Computed values

* clean (110) surface of NiAl, Br atom (bonded to Al and 2 Ni of the surface) of adsorbed atomic Br, θ = 1.08 nm⁻²: PBEsol ΔSCF on r²SCAN+rVV10 geometries (remark: not checked against measurements) core-level Br 3d5/2 binding-energy shift (relative to Br bonded to H in gaseous HBr, after adding the adsorbate-free surface's work function) -3.26 eV
* adsorbate-free Si(100) with buckled Si-Si dimers in a p(2×2) arrangement, Br atom (bonded to Si of the surface; one of 2 alike) of reacted Br2 (split into 2 × Br (on Si)), θ = 0.85 nm⁻²: PBEsol ΔSCF on r²SCAN+rVV10 geometries (remark: not checked against measurements; other products may be lower) core-level Br 3d5/2 binding-energy shift (relative to Br bonded to Br in gaseous Br2) -3.37 eV
* uncovered (111) face of copper, Br atom (in Br3Si; bonded to Si, and to Cu of the surface; one of 2 alike) of reacted SiBr4 (split into Br3Si (on Cu) and Br (on Cu)), θ = 1.14 nm⁻²: RPBE ΔSCF on r²SCAN+rVV10 geometries (remark: not checked against measurements; other products may be lower) core-level Br 3d5/2 binding-energy shift (relative to Br bonded to Si in gaseous SiBr4, after adding the adsorbate-free surface's work function) -2.75 eV
* uncovered (0001) face of ruthenium, Br atom (bonded to 3 Ru of the surface; one of 3 alike) of reacted SiBr4 (split into BrSi (on Ru) and 3 × Br (on Ru)), θ = 0.99 nm⁻²: r²SCAN ΔSCF on r²SCAN+rVV10 geometries (remark: not checked against measurements; other products may be lower) core-level Br 3d5/2 binding-energy shift (relative to Br bonded to Si in gaseous SiBr4, after adding the adsorbate-free surface's work function) -2.24 eV, initial-state part of the Br 3d5/2 shift (relative to Br bonded to Si in gaseous SiBr4, after adding the adsorbate-free surface's work function) 0.76 eV, final-state (screening) part of the Br 3d5/2 shift (relative to Br bonded to Si in gaseous SiBr4, after adding the adsorbate-free surface's work function) -3.00 eV
* amorphous SiO2 surface with Si-CH3 species at an areal density of 4.1 nm⁻², Br atom (bonded to Hf; one of 4 alike) of intact adsorbed HfBr4, θ = 0.69 nm⁻²: HSE06 ΔSCF on r²SCAN+rVV10 geometries (remark: not checked against measurements; one small patch, and a learned potential made the glass) core-level Br 3d5/2 binding-energy shift (relative to Br bonded to Hf in gaseous HfBr4) -2.77 eV
* AlN(10-10) with one NH2 on each surface Al atom and one H on each surface N atom, Br atom (in AlBr2; bonded to Al; accepting 3 H bonds from N; one of 2 alike) of the adsorbed product of the step N-H* + AlBr3 → N-AlBr2* + HBr, θ = 1.08 nm⁻²: r²SCAN ΔSCF on r²SCAN+rVV10 geometries (remark: not checked against measurements; the product may have lower forms) core-level Br 3d5/2 binding-energy shift (relative to Br bonded to Al in gaseous AlBr3) -3.19 eV, initial-state part of the Br 3d5/2 shift (relative to Br bonded to Al in gaseous AlBr3) -1.98 eV, final-state (screening) part of the Br 3d5/2 shift (relative to Br bonded to Al in gaseous AlBr3) -1.21 eV
* uncovered (111) face of iridium, Br atom (bonded to 2 Ir of the surface; one of 2 alike) of reacted SiBr4 (split into Br2Si (on Ir) and 2 × Br (on Ir)), θ = 0.98 nm⁻²: RPBE ΔSCF on r²SCAN+rVV10 geometries (remark: not checked against measurements; other products may be lower) core-level Br 3d5/2 binding-energy shift (relative to Br bonded to Si in gaseous SiBr4, after adding the adsorbate-free surface's work function) -2.40 eV
* clean (100) surface of TiN, Br atom (bonded to Ti of the surface) of reacted HBr (split into Br (on Ti) and H (on Ti)), θ = 0.86 nm⁻²: PBEsol ΔSCF on r²SCAN+rVV10 geometries (remark: not checked against measurements; other products may be lower) core-level Br 3d5/2 binding-energy shift (relative to Br bonded to H in gaseous HBr, after adding the adsorbate-free surface's work function) -6.07 eV
* amorphous Si3N4 slab terminated by NH2 (4.3 nm⁻²) and NH (4.3 nm⁻²), Br atom (in Br3Hf; bonded to Hf; accepting an H bond from N; one of 2 alike) of reacted HfBr4 (split into Br3Hf (on N) and Br (on Si)), θ = 0.86 nm⁻²: r²SCAN ΔSCF on r²SCAN+rVV10 geometries (remark: not checked against measurements; one small patch, and a learned potential made the glass; the surface is metastable, as it has a lower form; other products may be lower) core-level Br 3d5/2 binding-energy shift (relative to Br bonded to Hf in gaseous HfBr4) -2.83 eV, initial-state part of the Br 3d5/2 shift (relative to Br bonded to Hf in gaseous HfBr4) -1.82 eV, final-state (screening) part of the Br 3d5/2 shift (relative to Br bonded to Hf in gaseous HfBr4) -1.01 eV
* bare NiSi(010), in the setting Pnma, whose b is the shortest axis, Br atom (in Br3Si; bonded to Si, and to Ni of the surface) of reacted SiBr4 (split into Br3Si (on Ni and Si) and Br (on Si)), coverage 0.89 per nm²: r²SCAN ΔSCF on r²SCAN+rVV10 geometries (remark: not checked against measurements; the thin slab distorts; the surface is metastable, as it has a lower form; other products may be lower) core-level Br 3d5/2 binding-energy shift (relative to Br bonded to Si in gaseous SiBr4, after adding the adsorbate-free surface's work function) -2.12 eV, initial-state part of the Br 3d5/2 shift (relative to Br bonded to Si in gaseous SiBr4, after adding the adsorbate-free surface's work function) 0.22 eV, final-state (screening) part of the Br 3d5/2 shift (relative to Br bonded to Si in gaseous SiBr4, after adding the adsorbate-free surface's work function) -2.34 eV
* clean (110) surface of RuAl, Br atom (bonded to Ti, and to Ru of the surface; one of 4 alike) of intact adsorbed TiBr4, θ = 1.00 nm⁻²: RPBE ΔSCF on r²SCAN+rVV10 geometries (remark: not checked against measurements; partly dissociated, with a bond stretched by over 18%; at best metastable, as a reacted form is lower) core-level Br 3d5/2 binding-energy shift (relative to Br bonded to Ti in gaseous TiBr4, after adding the adsorbate-free surface's work function) -2.42 eV
* pristine CoSi2(111) terminated by a complete Si–Co–Si triple layer, Br atom (bonded to Si and Co of the surface; one of 2 alike) of reacted Br2 (split into 2 × Br (on Co and Si)), θ = 0.91 nm⁻²: r²SCAN ΔSCF on r²SCAN+rVV10 geometries (remark: not checked against measurements; other products may be lower) core-level Br 3d5/2 binding-energy shift (relative to Br bonded to Br in gaseous Br2, after adding the adsorbate-free surface's work function) -3.24 eV, initial-state part of the Br 3d5/2 shift (relative to Br bonded to Br in gaseous Br2, after adding the adsorbate-free surface's work function) -0.02 eV, final-state (screening) part of the Br 3d5/2 shift (relative to Br bonded to Br in gaseous Br2, after adding the adsorbate-free surface's work function) -3.22 eV
* amorphous Al2O3 with 7.2 OH groups/nm², Br atom (no bond to the surface; accepting 3 H bonds from O) of reacted HBr (split into Br (with no bond to the surface) and H (on O)), θ = 0.90 nm⁻²: PBEsol ΔSCF on r²SCAN+rVV10 geometries (remark: not checked against measurements; one small patch, and a learned potential made the glass; the surface is metastable, as it has a lower form; other products may be lower) core-level Br 3d5/2 binding-energy shift (relative to Br bonded to H in gaseous HBr) -3.79 eV
* HfO2(-111) (monoclinic, hydroxylated, 2.3 terminal OH nm⁻² + 2.3 bridging OH nm⁻²), Br atom (bonded to Hf of the surface; accepting an H bond from O) of reacted HfBr4 (split into Br3Hf (on Hf and O) and Br (on Hf)), θ = 0.76 nm⁻²: r²SCAN ΔSCF on r²SCAN+rVV10 geometries (remark: not checked against measurements; other products may be lower) core-level Br 3d5/2 binding-energy shift (relative to Br bonded to Hf in gaseous HfBr4) -3.14 eV, initial-state part of the Br 3d5/2 shift (relative to Br bonded to Hf in gaseous HfBr4) -2.08 eV, final-state (screening) part of the Br 3d5/2 shift (relative to Br bonded to Hf in gaseous HfBr4) -1.06 eV
* uncovered (110) face of molybdenum, Br atom (bonded to Hf, and to Mo of the surface; one of 2 alike) of intact adsorbed HfBr4, θ = 0.89 nm⁻²: PBEsol ΔSCF on r²SCAN+rVV10 geometries (remark: not checked against measurements; partly dissociated, with a bond stretched by over 18%) core-level Br 3d5/2 binding-energy shift (relative to Br bonded to Hf in gaseous HfBr4, after adding the adsorbate-free surface's work function) -1.92 eV
* pristine (-111) facet of m-ZrO2, Br atom (bonded to Zr of the surface) of reacted HBr (split into Br (on Zr) and H (on O)), θ = 0.75 nm⁻²: r²SCAN ΔSCF on r²SCAN+rVV10 geometries (remark: not checked against measurements; other products may be lower) core-level Br 3d5/2 binding-energy shift (relative to Br bonded to H in gaseous HBr) -3.81 eV, initial-state part of the Br 3d5/2 shift (relative to Br bonded to H in gaseous HBr) -1.32 eV, final-state (screening) part of the Br 3d5/2 shift (relative to Br bonded to H in gaseous HBr) -2.49 eV
* uncovered (110) face of tungsten, Br atom (bonded to Hf, and to 2 W of the surface; one of 2 alike) of intact adsorbed HfBr4, θ = 0.88 nm⁻²: r²SCAN ΔSCF on r²SCAN+rVV10 geometries (remark: not checked against measurements; at best metastable, as a reacted form is lower) core-level Br 3d5/2 binding-energy shift (relative to Br bonded to Hf in gaseous HfBr4, after adding the adsorbate-free surface's work function) -1.51 eV, initial-state part of the Br 3d5/2 shift (relative to Br bonded to Hf in gaseous HfBr4, after adding the adsorbate-free surface's work function) 1.03 eV, final-state (screening) part of the Br 3d5/2 shift (relative to Br bonded to Hf in gaseous HfBr4, after adding the adsorbate-free surface's work function) -2.54 eV
* bare cubic TaN(100), distorted, Br atom (bonded to Ta of the surface) of reacted HBr (split into Br (on Ta) and H (on Ta)), coverage 0.65 per nm²: r²SCAN ΔSCF on r²SCAN+rVV10 geometries (remark: not checked against measurements; the thin slab distorts; the surface is metastable, as it has a lower form; the slab is probably too thin, so it may be 0.4 eV off; other products may be lower) core-level Br 3d5/2 binding-energy shift (relative to Br bonded to H in gaseous HBr, after adding the adsorbate-free surface's work function) -5.27 eV, initial-state part of the Br 3d5/2 shift (relative to Br bonded to H in gaseous HBr, after adding the adsorbate-free surface's work function) -1.99 eV, final-state (screening) part of the Br 3d5/2 shift (relative to Br bonded to H in gaseous HBr, after adding the adsorbate-free surface's work function) -3.28 eV
* bare InP(110), Br atom (bonded to In of the surface) of reacted HBr (split into Br (on In) and H (on P)), coverage 0.68 per nm²: PBEsol ΔSCF on r²SCAN+rVV10 geometries (remark: not checked against measurements; other products may be lower) core-level Br 3d5/2 binding-energy shift (relative to Br bonded to H in gaseous HBr) -4.43 eV
* bare anatase TiO2(101), Br atom (bonded to Ti of the surface; accepting an H bond from O) of reacted HBr (split into Br (on Ti) and H (on O)), coverage 0.86 per nm²: PBEsol ΔSCF on r²SCAN+rVV10 geometries (remark: not checked against measurements; other products may be lower) core-level Br 3d5/2 binding-energy shift (relative to Br bonded to H in gaseous HBr) -3.70 eV
* dimerized (100) surface of Si0.5Ge0.5 with (2×1) periodicity and one hydrogen atom adsorbed on each dimer atom, Br atom (bonded to Ge of the surface) of reacted Br2 (split into Br (on Ge) and Br (on Si)), θ = 0.82 nm⁻²: r²SCAN ΔSCF on r²SCAN+rVV10 geometries (remark: not checked against measurements; one random arrangement of the alloy; other products may be lower) core-level Br 3d5/2 binding-energy shift (relative to Br bonded to Br in gaseous Br2) -3.94 eV, initial-state part of the Br 3d5/2 shift (relative to Br bonded to Br in gaseous Br2) -1.64 eV, final-state (screening) part of the Br 3d5/2 shift (relative to Br bonded to Br in gaseous Br2) -2.30 eV